Fe$_{6}$CoNi (P4/mmm) by PET-OMat-S (machine-learned potential) => isotropic shear modulus μ (Hill approximation) 76.68 GPa, VRH Young's modulus 198.9 GPa, elastic modulus C$_{11}$ 290.9 GPa, elastic modulus C$_{12}$ 68.15 GPa, elastic modulus C$_{13}$ 133.8 GPa, elastic modulus C$_{33}$ 215.4 GPa
Hg$_{2}$SeTe (P3m1) by DFT (LDA) (remark: doubtful) => isotropic shear modulus μ (Hill approximation) 13.21 GPa, VRH Young's modulus 36.48 GPa, elastic modulus C$_{11}$ 68.71 GPa, elastic modulus C$_{12}$ 46.75 GPa, elastic modulus C$_{13}$ 36.16 GPa, elastic modulus C$_{33}$ 84.65 GPa
Ga$_{4}$Al$_{4}$Sb$_{3}$As$_{5}$ (Pm) by MACE-MPA-0 (machine-learned potential) => isotropic shear modulus μ (Hill approximation) 29.51 GPa, VRH Young's modulus 76.00 GPa
AuAg$_{3}$In (R3m) by SevenNet-l3i5 (machine-learned potential) => isotropic shear modulus μ (Hill approximation) 7.63 GPa, VRH Young's modulus 22.15 GPa, elastic modulus C$_{11}$ 86.09 GPa, elastic modulus C$_{12}$ 77.18 GPa, elastic modulus C$_{13}$ 65.54 GPa, elastic modulus C$_{33}$ 106.6 GPa
Rb3As5O9 (P31m) by DFT-PBEsol => isotropic shear modulus μ (Hill approximation) 4.16 GPa, VRH Young's modulus 11.39 GPa, elastic modulus C$_{11}$ 30.40 GPa, elastic modulus C$_{12}$ 9.06 GPa, elastic modulus C$_{13}$ 6.25 GPa
NiAg (R$\bar{3}$m) by SevenNet-l3i5 (machine-learned potential) => isotropic shear modulus μ (Hill approximation) 43.79 GPa, VRH Young's modulus 118.4 GPa, elastic modulus C$_{11}$ 222.7 GPa, elastic modulus C$_{12}$ 117.5 GPa, elastic modulus C$_{13}$ 80.83 GPa, elastic modulus C$_{33}$ 199.6 GPa
Hf$_{4}$Al$_{2}$CN (P$\bar{3}$m1) by SevenNet-l3i5 (machine-learned potential) => isotropic shear modulus μ (Hill approximation) 62.13 GPa, VRH Young's modulus 162.5 GPa, elastic modulus C$_{11}$ 215.4 GPa, elastic modulus C$_{12}$ 104.6 GPa, elastic modulus C$_{13}$ 100.1 GPa, elastic modulus C$_{33}$ 227.1 GPa
Fe$_{2}$Pt$_{3}$Ni$_{3}$ (P4mm) by EAM (force field) => isotropic shear modulus μ (Hill approximation) 53.00 GPa, VRH Young's modulus 145.2 GPa, elastic modulus C$_{11}$ 265.3 GPa, elastic modulus C$_{12}$ 154.5 GPa, elastic modulus C$_{13}$ 175.0 GPa, elastic modulus C$_{33}$ 183.7 GPa
ZrTaCo$_{6}$Al$_{4}$ (Pmm2) by PET-OMat-S (machine-learned potential) => isotropic shear modulus μ (Hill approximation) 68.99 GPa, VRH Young's modulus 181.3 GPa
CaCdPF (P4/nmm) by optB88-vdW => isotropic shear modulus μ (Hill approximation) 29.48 GPa, VRH Young's modulus 76.53 GPa, elastic modulus C$_{11}$ 132.3 GPa, elastic modulus C$_{12}$ 33.15 GPa, elastic modulus C$_{13}$ 41.24 GPa
SnGe$_{2}$Si$_{3}$N$_{8}$ (Pm) by DFT-PBEsol => isotropic shear modulus μ (Hill approximation) 76.91 GPa, VRH Young's modulus 197.9 GPa, Poisson's ratio (Voigt–Reuss–Hill average) 0.286, empirically estimated Vickers hardness 11.61 GPa, polycrystalline longitudinal sound velocity 7.504 km s⁻¹
W2Al (P42/mnm) by MACE-MPA-0 (machine-learned potential) => isotropic shear modulus μ (Hill approximation) 96.67 GPa, VRH Young's modulus 257.4 GPa, elastic modulus C$_{11}$ 394.7 GPa, elastic modulus C$_{12}$ 214.4 GPa, elastic modulus C$_{13}$ 150.0 GPa, elastic modulus C$_{33}$ 468.7 GPa